Calculated properties

orthorhombic beryllium silicon nitride (space group #33), (100) face, 10.0 Å film by GGA-PBEsol => electron affinity 3.42 eV
rhombohedral Ge2MgO6Sn (space group #146), 2D sheet, 3 layers by r2SCAN+rVV10 (remark: doubtful) => electron affinity 2.98 eV